Simulation summary

With r²SCAN+rVV10, we obtain for a free-standing (010) slab of polar orthorhombic (Pca21) HfO₂ with 6 cation layers (polar axis c, with 3 H2O taken up on each face per 26 Å² cell) (remark: not checked against measurements; some molecules are loosely bound and turn easily; sensitive to the arrangement of H) an average bond length d_avg of O coordinated to 4 metal atoms at the surface with higher E_vac of 2.16 Å, a mean Bader charge on O atoms coordinated to 4 cations on the higher-vacuum-level face of -1.33 e, a mean d(cation–OH) for OH bonded to 1 cation on the face with higher E_vac of 2.02 Å, an average net Bader charge of OH with 1 cation neighbor at the higher-vacuum-level surface of -0.66 e, a mean bond length of OH with 2 nearest-neighbour cations at the face of higher vacuum energy of 2.14 Å and an average partial charge (Bader) on OH attached to 2 cations on the face where the vacuum level is higher of -0.68 e. Calculations on a free-standing (001) slab of polar orthorhombic (Pca21) ZrO₂ with 2 cation layers (polar axis c, with 1 × (F⁻ added on the positive face and O replaced by F on the negative face) per 27 Å² cell, faces named by its polarization as cut) with r²SCAN+rVV10 (remark: not checked against measurements; the film left that phase as it relaxed, and what it became depends on the search) yield an average M–O_4c bond length on the negative polar face of 2.23 Å and an average Bader charge of O bonded to 4 cations at the negative polar face of -1.36 e. With r²SCAN+rVV10, we obtain for a free-standing (111) film of 5 cation layers cut from monoclinic (P21/c) Hf0.5Zr0.5O2 (Hf and Zr in alternate planes, with 1 HCl taken up on each face per 49 Å² cell) (remark: not checked against measurements; sensitive to the arrangement of H) an average bond length d_avg of O coordinated to 4 metal atoms at the surface with higher E_vac of 2.20 Å, a mean Bader charge on O atoms coordinated to 4 cations on the higher-vacuum-level face of -1.34 e, a mean bond length of OH with 2 nearest-neighbour cations at the face of higher vacuum energy of 2.13 Å and an average partial charge (Bader) on OH attached to 2 cations on the face where the vacuum level is higher of -0.69 e.